According to PBEsol, a 2D slab of iron(II) telluride (remark: doubtful) has a N(E) within ~0.2 eV of E_F of 0.627 states/eV per atom and a spin polarization near E_F of 10.34 %. At the PBE level, Al₂PAs (P3m1, No. 156) shows a wavenumber of the lowest-lying optical phonon at the Brillouin zone centre (negative if imaginary) of 87.57 cm⁻¹, a mean clamped-ion dielectric constant of 8.813 and a n_avg (long-wavelength limit, mean over directions) of 2.969.